Computed values

According to PBEsol+DMFT, VGa (Cmcm, No. 63) (on the lattice of TaGa) has a maximum long-time d-shell magnetic moment in the paramagnetic phase of 0.485 μB, a largest instantaneous d-shell moment m_inst of 2.091 μB and a quasiparticle mass enhancement of 1.600.